Q: What does RPBE give for Sn(Mo) in molybdenum disilicide in No. 139 (remark: not checked against measurements; may not be converged with the cell's size)?
A: The formation energy relative to that of Sn's most stable site (extreme Mo-rich limit, where a native defect costs no energy) is 7.21 eV, the formation energy relative to that of Sn's most stable site (extreme Si-rich limit, where a native defect costs no energy) is 0.00 eV and the formation energy relative to that of Sn's most stable site (chemical potentials midway between their two extremes) is 3.19 eV.

Task: estimate the r²SCAN result for Sn on Si's site in NiSi in Pnma (remark: not checked against measurements).
Answer: formation energy relative to that of Sn's most stable site (extreme Ni-rich limit, where a native defect costs no energy) 0.00 eV, formation energy relative to that of Sn's most stable site (extreme Si-rich limit, where a native defect costs no energy) 0.00 eV and formation energy relative to that of Sn's most stable site (chemical potentials midway between their two extremes) 0.00 eV

Task: estimate the GGA-PBEsol result for Sn on Cu's site in CuAl2 in I4/mcm (remark: not checked against measurements).
Answer: formation energy relative to that of Sn's most stable site (extreme Cu-rich limit, where a native defect costs no energy) 1.96 eV, formation energy relative to that of Sn's most stable site (extreme Al-rich limit, where a native defect costs no energy) 0.63 eV and formation energy relative to that of Sn's most stable site (chemical potentials midway between their two extremes) 1.30 eV

Task: estimate the RPBE result for Sn on Ni's site in NiAl in Pm-3m (remark: not checked against measurements; may not be converged with the cell's size).
Answer: formation energy relative to that of Sn's most stable site (extreme Ni-rich limit, where a native defect costs no energy) 2.80 eV, formation energy relative to that of Sn's most stable site (extreme Al-rich limit, where a native defect costs no energy) 0.99 eV and formation energy relative to that of Sn's most stable site (chemical potentials midway between their two extremes) 1.89 eV

Task: estimate the GGA-PBEsol result for Sn(Si) in titanium disilicide in No. 70 (cell axes in order of increasing length a, b, c) (remark: not checked against measurements).
Answer: formation energy relative to that of Sn's most stable site (extreme Ti-rich limit, where a native defect costs no energy) 0.00 eV, formation energy relative to that of Sn's most stable site (extreme Si-rich limit, where a native defect costs no energy) 1.09 eV and formation energy relative to that of Sn's most stable site (chemical potentials midway between their two extremes) 0.00 eV